Formula	Space group	Theory	Result
cubic ScMgPtIn	No. 216	PBEsol	crystal density 8.80 g/cc; Fermi-level density of states 0.16 per eV per atom
monoclinic BiBr	No. 12	r2SCAN+rVV10	crystal density 6.90 g/cc; E_compound − E_competing phases 17 meV/atom; cohesive energy Ec 2.54 eV/atom
monoclinic Sr5Cu6ThO12	No. 12	r2SCAN+rVV10	crystal density 6.58 g/cc; E_compound − E_competing phases 41 meV/atom; cohesive energy Ec 5.27 eV/atom; Fermi-level density of states 0.14 per eV per atom
orthorhombic InTiNbN4	No. 46	PBEsol	crystal density 6.08 g/cc
Lu2CoBe2B6	Cmmm	r²SCAN	crystal density 7.78 g/cc; E_compound − E_competing phases 37 meV/atom; cohesive energy Ec 5.82 eV/atom; Fermi-level density of states 0.21 per eV per atom
rhombohedral ThSc3PbBi3	No. 160	PBEsol	crystal density 8.94 g/cc; Fermi-level density of states 0.26 per eV per atom
cubic ScNiOsH6	No. 216	r²SCAN	crystal density 7.08 g/cc; cohesive energy Ec 3.65 eV/atom
monoclinic SbS2	No. 12	r2SCAN+rVV10	crystal density 4.27 g/cc; cohesive energy Ec 3.18 eV/atom
LaCuTeSe	Pmmn	r²SCAN	crystal density 6.32 g/cc; cohesive energy Ec 4.50 eV/atom; Fermi-level density of states 0.16 per eV per atom
triclinic Y2SiO4(CN2)	No. 2	r2SCAN+rVV10	crystal density 4.28 g/cc; E_compound − E_competing phases 1 meV/atom; cohesive energy Ec 6.86 eV/atom
tetragonal RbAlH2F2	No. 123	r2SCAN+rVV10	crystal density 3.20 g/cc; E_compound − E_competing phases 41 meV/atom; cohesive energy Ec 3.79 eV/atom
TaSeS3	P-1	r2SCAN+rVV10	crystal density 5.29 g/cc; E_compound − E_competing phases 114 meV/atom; cohesive energy Ec 4.71 eV/atom
cubic Ba2OsH6	No. 225	r2SCAN+rVV10	crystal density 6.09 g/cc; E_compound − E_competing phases -204 meV/atom; cohesive energy Ec 3.66 eV/atom
monoclinic Ba3In2P4	No. 15	r2SCAN+rVV10	crystal density 4.72 g/cc; E_compound − E_competing phases -24 meV/atom; cohesive energy Ec 3.93 eV/atom
tetragonal SnTe2	No. 140	r2SCAN+rVV10	crystal density 6.58 g/cc; E_compound − E_competing phases 90 meV/atom; cohesive energy Ec 2.93 eV/atom; Fermi-level density of states 0.07 per eV per atom
cubic NaLiS	No. 198	vdW-DF3-opt2	crystal density 1.70 g/cc